1. pristine Cu(111) compared to a-Ta₂O₅ with a surface OH density of 4.7 per nm², initial uptake of HfCl4 after the inhibitor (dimethylamino)trimethylsilane (100 Pa; a full layer wherever it stays), under 10 Pa of precursor: transition-state theory on r2SCAN+rVV10 (no better than guessing on published processes) (remark: this method missed its lab check on sticking probabilities; first steps on ideal surfaces, not a film's selectivity; one patch of a glass that a learned potential made; the limits are for a further step that takes 1 s or no time; the slab has a lower form; this approach missed its lab check on selectivity) lower limit of log10 of the uptake rate on Cu(111) over that on Ta2O5 (150 °C) 26.7, upper limit of log10 of the uptake rate on Cu(111) over that on Ta2O5 (150 °C) 29.7